Computed values

r²SCAN+U predicts that Ca₂CoNb₂O₈ (C2/c, monoclinic) has a valence band effective density of states Nv at room temperature of 2.2e+20 cm⁻³, an energy separation to the next valence band of the same spin of 0.13 eV and an energy distance to the opposite-spin VBM of 0.20 eV.
r²SCAN+U gives V3O5F (Amm2) a valence band effective density of states Nv at room temperature of 1.5e+20 cm⁻³, an energy separation to the next valence band of the same spin of 0.20 eV and an energy distance to the opposite-spin VBM of 1.70 eV.
r2SCAN meta-GGA gives Na₄ZnNp₃N₈ (R3̄m, rhombohedral) a valence band effective density of states Nv at room temperature of 2.1e+20 cm⁻³, an energy separation to the next valence band of the same spin of 0.09 eV and an energy distance to the opposite-spin VBM of 0.07 eV.
r²SCAN+U gives YMnCrO6 (P-31c) a valence band effective density of states Nv at room temperature of 6.5e+20 cm⁻³, an energy separation to the next valence band of the same spin of 0.00 eV and an energy distance to the opposite-spin VBM of 0.87 eV.